one-shot HSE06 on r2SCAN+rVV10 orbitals and geometries gives a polar o-phase (Pca21) HfO₂ (101) film with 8 layers of metal ions and vacuum on both sides (polar axis c, at +1.5% biaxial strain, with 1 × (OH⁻ added on the positive face and H⁺ added on the negative face) per 37 Å² cell) (remark: not checked against measurements; sensitive to the arrangement of H; the k-mesh can miss a band edge) an E_vac − E_CBM(bulk) at the positive polar face of 2.28 eV and an electron affinity of the P− face measured from the bulk E_C of 0.64 eV.
r2SCAN+rVV10 predicts that wurtzite AgI, 180° domain wall, (11-20) wall plane (the armchair inversion boundary, at -3% biaxial strain across the polar axis) (remark: not checked against measurements) has a polarization change across the domain wall of 50.5 μC cm⁻².
r²SCAN gives a defect pair of a vacant C site and a Ti-for-Si substitution (Va_C–Ti_Si) in 4H-SiC (on the hexagonal site of C and the quasi-cubic site of Si, net spin 0 μB at charge 0 and 1 μB at charge -1) (remark: the spin is unsure; a lower electronic state was found; such barriers missed their lab check, and real ones can be far lower) a nonradiative electron capture barrier in the Marcus approximation, charge state 0 before capture of 0.22 eV and a Marcus barrier for hole capture in charge state -1 of 0.71 eV.
PBEsol (partly with r2SCAN force constants) + T-matrix and Boltzmann transport gives Li in an interstitial position (Liᵢ) in zinc-blende BP (#216) (charge +1, no free-carrier scattering, 1e20 defects/cm³) (remark: the same calculation in r2SCAN missed its lab check on dopants that give free carriers) a lattice contribution to thermal conductivity at 300 K including boundary scattering with L_b = 20 nm of 30.2 W/(m·K), a lattice contribution to thermal conductivity at 300 K including boundary scattering with L_b = 100 nm of 83.2 W/(m·K) and a lattice contribution to thermal conductivity at 300 K including boundary scattering with L_b = 1000 nm of 205 W/(m·K).